We ran MACE-MPA-0 (machine-learned potential) on AlCo₃Nb₂ (P4/mmm) (+3% biaxial strain in the (110) plane) and found that its strain energy Es is 20.25 meV atom⁻¹ and its mean in-plane stress σ∥ (positive = tensile) is 7.380 GPa.
When InGeP (P3m1) (-0.75% biaxial strain in the (0001) plane) is calculated with PBEsol+D3(BJ), the strain energy Es is 1.326 meV atom⁻¹ and the mean in-plane stress σ∥ (positive = tensile) is -1.151 GPa.
When NiNb₅ (Cmmm) (+2% uniaxial strain along [001]) is calculated with MACE-MPA-0 (machine-learned potential), the strain energy Es is 3.043 meV atom⁻¹ and the uniaxial tensile stress (negative in compression) is 2.814 GPa.
We ran PBEsol on Cu₂ScYO₄ (P3̄m1) (-3.6% biaxial strain in the (0001) plane) and found that its strain energy Es is 24.91 meV atom⁻¹ and its mean in-plane stress σ∥ (positive = tensile) is -8.116 GPa.
We ran PBEsol on TiTa₂Si₃C₆ (P3m1) (+3% biaxial strain in the (11-20) plane, other dimensions held) and found that its strain energy Es is 30.99 meV atom⁻¹ and its mean in-plane stress σ∥ (positive = tensile) is 13.06 GPa.
When AlGa₂P₃ (Cm) (-1% biaxial strain in the (010) plane) is calculated with PET-OMAD-S (machine-learned potential), the strain energy Es is 1.991 meV atom⁻¹ and the mean in-plane stress σ∥ (positive = tensile) is -1.594 GPa.
We ran optB88-vdW on 2H-InAs (+1% uniaxial strain along [0001]) and found that its strain energy Es is 0.747 meV atom⁻¹ and its uniaxial tensile stress (negative in compression) is 0.854 GPa.
We ran PET-OMAD-S (machine-learned potential) on Al₈Ir (I4/mmm) (-2.25% biaxial strain in the (110) plane) and found that its strain energy Es is 9.079 meV atom⁻¹ and its mean in-plane stress σ∥ (positive = tensile) is -4.484 GPa.
When BiPbRb (P6₃mc) (+3% biaxial strain in the (11-20) plane, other dimensions held) is calculated with PET-OMAD-S (machine-learned potential), the strain energy Es is 7.507 meV atom⁻¹ and the mean in-plane stress σ∥ (positive = tensile) is 0.950 GPa.
When Co₂IrW (Cmcm) (+1.6% biaxial strain in the (010) plane) is calculated with PET-OMat-S (machine-learned potential), the strain energy Es is 10.84 meV atom⁻¹ and the mean in-plane stress σ∥ (positive = tensile) is 8.266 GPa.
When Ca3Ga3Si2SbO14 (P321) (+3% biaxial strain in the (0001) plane, other dimensions held) is calculated with SevenNet-l3i5 (machine-learned potential), the strain energy Es is 14.66 meV atom⁻¹ and the mean in-plane stress σ∥ (positive = tensile) is 5.783 GPa.
We ran CHGNet 0.3.0 (machine-learned potential) on MgCu2SiSe4 (Pmn21) (-0.5% uniaxial strain along [010]) and found that its strain energy Es is 0.070 meV atom⁻¹ and its uniaxial tensile stress (negative in compression) is -0.157 GPa.
We ran PBEsol on LuLiCl₄ (I4₁/a) (-1.2% biaxial strain in the (100) plane) and found that its strain energy Es is 1.016 meV atom⁻¹ and its mean in-plane stress σ∥ (positive = tensile) is -0.171 GPa.
We ran r2SCAN on BaAl2ZrO6 (P21/c) (+2.4% biaxial strain in the (001) plane) and found that its strain energy Es is 8.456 meV atom⁻¹ and its mean in-plane stress σ∥ (positive = tensile) is 4.258 GPa.
We ran rev-vdW-DF2 on Ga₂TeSe (P6₃mc) (-1.6% biaxial strain in the (0001) plane) and found that its strain energy Es is 4.377 meV atom⁻¹ and its mean in-plane stress σ∥ (positive = tensile) is -1.538 GPa.
We ran OFR2 on CuMgRbTe₂ (I4̄m2) (+1% uniaxial strain along [110]) and found that its strain energy Es is 0.230 meV atom⁻¹ and its uniaxial tensile stress (negative in compression) is 0.264 GPa.
When Sn4SO7 (R3) (+4.5% shear strain between [0001] and [1-100]) is calculated with r2SCAN, the strain energy Es is 6.605 meV atom⁻¹ and the shear stress component is 3.867 GPa.
We ran PET-OMat-S (machine-learned potential) on orthorhombic tridymite (SiO₂) (C222₁) (+5.4% shear strain between [001] and [100]) and found that its strain energy Es is 3.193 meV atom⁻¹ and its shear stress component is 1.178 GPa.
We ran SevenNet-0+D3(BJ) (machine-learned potential) on GaIn₂BNP₃ (P1) (+1% biaxial strain in the (010) plane) and found that its strain energy Es is 1.216 meV atom⁻¹ and its mean in-plane stress σ∥ (positive = tensile) is 1.127 GPa.
When Sc2GeO5 (C2/c) (+2% uniaxial strain along [010]) is calculated with PBEsol, the strain energy Es is 2.751 meV atom⁻¹ and the uniaxial tensile stress (negative in compression) is 3.518 GPa.
We ran PET-OMAD-S (machine-learned potential) on Zr₄N₅ (I4/m) (+1.6% biaxial strain in the (001) plane, other dimensions held) and found that its strain energy Es is 7.684 meV atom⁻¹ and its mean in-plane stress σ∥ (positive = tensile) is 5.539 GPa.
When TaNaF₆ (P4₂/mcm) (+4.5% shear strain between [001] and [110]) is calculated with PET-MAD-S 1.6 (machine-learned potential), the strain energy Es is 0.128 meV atom⁻¹ and the shear stress component is 0.090 GPa.
We ran SevenNet-0+D3(BJ) (machine-learned potential) on HgCd₄S₄Te (Cm) (-0.8% biaxial strain in the (001) plane) and found that its strain energy Es is 0.503 meV atom⁻¹ and its mean in-plane stress σ∥ (positive = tensile) is -0.374 GPa.
When stannite SnCdCu₂S₄ (+1% uniaxial strain along [110]) is calculated with SOGGA, the strain energy Es is 0.444 meV atom⁻¹ and the uniaxial tensile stress (negative in compression) is 0.754 GPa.
We ran r2SCAN on Ga₂B₃N₅ (Cm) (+1.5% biaxial strain in the (010) plane) and found that its strain energy Es is 7.380 meV atom⁻¹ and its mean in-plane stress σ∥ (positive = tensile) is 10.22 GPa.
We ran PBEsol on Ga₄Al₂As₃Bi₃ (P3m1) (+3.6% shear strain between [11-20] and [0001]) and found that its strain energy Es is 2.670 meV atom⁻¹ and its shear stress component is 0.873 GPa.
We ran MACE-MPA-0 (machine-learned potential) on MnNiSrGe₂ (I4̄m2) (-1% biaxial strain in the (110) plane) and found that its strain energy Es is 1.499 meV atom⁻¹ and its mean in-plane stress σ∥ (positive = tensile) is -1.308 GPa.
When Hf2Ti3CN4 (I4mm) (-1% biaxial strain in the (110) plane) is calculated with CHGNet 0.3.0 (machine-learned potential), the strain energy Es is 2.345 meV atom⁻¹ and the mean in-plane stress σ∥ (positive = tensile) is -3.526 GPa.
When RuNiSrGe₂ (I4̄m2) (-1.6% biaxial strain in the (100) plane) is calculated with PET-OMat-S (machine-learned potential), the strain energy Es is 4.054 meV atom⁻¹ and the mean in-plane stress σ∥ (positive = tensile) is -2.225 GPa.
We ran SevenNet-l3i5 (machine-learned potential) on SiGeS₄ (I4̄) (-3% biaxial strain in the (100) plane) and found that its strain energy Es is 7.836 meV atom⁻¹ and its mean in-plane stress σ∥ (positive = tensile) is -1.799 GPa.
We ran r2SCAN on Sn₅STe₄ (Imm2) (+3% biaxial strain in the (100) plane) and found that its strain energy Es is 10.48 meV atom⁻¹ and its mean in-plane stress σ∥ (positive = tensile) is 1.614 GPa.
We ran PET-OMat-S (machine-learned potential) on Cu₂LuSi (Cmcm) (+2% biaxial strain in the (100) plane, other dimensions held) and found that its strain energy Es is 8.581 meV atom⁻¹ and its mean in-plane stress σ∥ (positive = tensile) is 4.243 GPa.